Calculated properties

Task: estimate the DFT-PBEsol result for ZrTaNbRu₃ in #99.
Answer: elastic tensor component C33 282.9 GPa, elastic tensor component C44 66.08 GPa, intraband plasma frequency ωp (isotropic average) 4.817 eV, free-carrier plasma energy in the ab plane 4.728 eV, Drude plasma frequency for light polarized along c 4.992 eV and mean ρ0 × λ over crystal directions 9.345 10⁻¹⁶ Ω m²

Q: What does DFT-HSE06 give for LiLu₂O₃H in #71?
A: The theoretical lowest direct bandgap is 4.804 eV and the directional harmonic mean hole mass ⟨1/mh*⟩⁻¹ is 0.748 m0.

Q: What does MACE-MPA-0 (machine-learned potential) give for CsLiCdO2 in C2/m?
A: The formation energy is -1.41 eV atom⁻¹.

Q: What does DFT (LDA) give for Sr2ZnO3 in Immm?
A: The vt (polycrystal) is 3.287 km/s and the Debye temperature from elastic constants is 449.8 K.

Task: estimate the DFT-PBEsol result for SrV₂O₆ in #12 (remark: doubtful: two programs disagree under PBEsol).
Answer: Poisson's ratio (Voigt–Reuss–Hill average) 0.236 and polycrystalline P-wave velocity 5.589 km/s

Q: What does GFN1-xTB (tight binding) give for InGa5P6 in P3m1?
A: The Hill-averaged shear modulus GH is 37.44 GPa, the E_VRH is 95.51 GPa, the elastic tensor component C11 is 123.6 GPa, the elastic tensor component C12 is 47.78 GPa, the elastic tensor component C13 is 36.11 GPa and the elastic tensor component C33 is 151.9 GPa.

Q: What does DFT-PBEsol give for CaMg5As4 in P-3m1?
A: The directional harmonic mean hole mass ⟨1/mh*⟩⁻¹ is 0.201 m0, the Hill-averaged shear modulus GH is 30.79 GPa, the E_VRH is 77.76 GPa, the elastic tensor component C11 is 101.9 GPa and the elastic tensor component C12 is 43.59 GPa.

Task: estimate the r²SCAN+SOC result for Zr₄In in #87.
Answer: atomic volume 22.8 A^3/atom

Q: What does rev-vdW-DF2+SOC give for ScRuCoIn in F-43m?
A: The density of states within about 0.2 eV of the Fermi energy is 1.176 states/eV per atom.

Task: estimate the WC result for ScNiGa in P63/mmc.
Answer: density of states within about 0.2 eV of the Fermi energy 0.521 states/eV per atom

Q: What does DFT-r2SCAN give for MoRuNi2 in C2/m?
A: The density of states within about 0.4 eV of the Fermi energy is 0.898 states/eV per atom and the maximum zone-centre phonon frequency ω_max of the modelled cell is 252.3 cm-1.

Q: What does DFT-r2SCAN give for AlBAs₂ in #160 (-2% [11̄00] uniaxial strain)?
A: The unit-cell parameter a is 3.644 Å, the c-axis lattice parameter is 18.62 Å, the density is 4.311 g/cm3, the mean distance to the closest neighbouring atom is 2.172 Å, the distance from arsenic to the closest atom in its first coordination shell is 2.076 Å and the first-shell As bond distance (max.) is 2.461 Å.